Simulation summary

When SrAg(SO4)2 [#2] is calculated with DFT-r2SCAN, the mean on site force constant (Ag) is 153 N/m, the mean on site force constant (Sr) is 62 N/m, the mean on site force constant (S) is 1159 N/m and the mean on site force constant (O) is 345 N/m. We ran r²SCAN+rVV10 on the barium scandium aluminum sulfide Ba2ScAlS5 [#36] and found that its mean on site force constant (Ba) is 84 N/m, its mean on site force constant (Sc) is 134 N/m, its mean on site force constant (Al) is 189 N/m and its mean on site force constant (S) is 111 N/m. When manganese(II) phosphate fluoride [#15] is calculated with r²SCAN+U, the mean on site force constant (Mn) is 142 N/m, the mean on site force constant (P) is 1008 N/m, the mean on site force constant (O) is 335 N/m and the mean on site force constant (F) is 81 N/m. When SiTe2 [Ibam] is calculated with r²SCAN+rVV10, the mean on site force constant (Si) is 187 N/m and the mean on site force constant (Te) is 109 N/m. We ran r²SCAN+rVV10 on Mg2ZnBi2 [Ibam] and found that its mean on site force constant (Mg) is 42 N/m, its mean on site force constant (Zn) is 57 N/m and its mean on site force constant (Bi) is 75 N/m. When neodymium metaborate [#15] is calculated with DFT-r2SCAN, the mean on site force constant (Nd) is 217 N/m, the mean on site force constant (B) is 588 N/m and the mean on site force constant (O) is 392 N/m. We ran r²SCAN+U on MnAlO(PO4) [#14] and found that its mean on site force constant (Mn) is 148 N/m, its mean on site force constant (Al) is 466 N/m, its mean on site force constant (P) is 1041 N/m and its mean on site force constant (O) is 354 N/m. We ran DFT-r2SCAN on cubic aluminum nitride [#216] and found that its mean on site force constant (Al) is 353 N/m and its mean on site force constant (N) is 347 N/m.